Simulation summary

* α-cristobalite SiO<sub>2</sub>(101) with single silanols (one OH per surface Si) at 4.9 per nm², reaction O-Mn(iPr-amd)* + H2O → O-Mn(OH)* + HiPr-amd (co-reactant's ligand exchange; following O-H* + Mn(iPr-amd)2 → O-Mn(iPr-amd)* + HiPr-amd; the grafted Mn is bonded to one O and one OH of the surface; iPr-amd = N,N'-diisopropylacetamidinato), 1.63 nm² cell: r2SCAN+rVV10 (remark: not checked against measurements) adsorption energy before reaction (negative if bound) -0.85 eV, reaction energy (from the separated reactants to the separated products) 0.62 eV, reaction energy (from the separated reactants to the separated products, at the best site found) 0.50 eV, reaction energy (from the separated reactants to the adsorbed products, before desorption) -1.09 eV, desorption energy of the gaseous product 1.71 eV
* H-terminated Ge(100)-(2×1) (one H per dimer atom), etch step (*Ge)Ge(OH)3 + HF(g) → *GeH + GeF(OH)3(g) (HF breaking the last Ge-Ge back bond; once the site has reacted with 2 H2O), 1.28 nm² cell: HSE06-D3(BJ)//r2SCAN+rVV10 (remark: not checked against measurements) adsorption energy before reaction (negative if bound) -0.53 eV